Computed values

## Fe$_2$RhBO$_6$ (P2$_1$/c)
r2SCAN+U results
free energy of adsorbed OH: 0.65 eV
overpotential of oxygen evolution: 0.29 V
free energy of the step from OH to O: 1.31 eV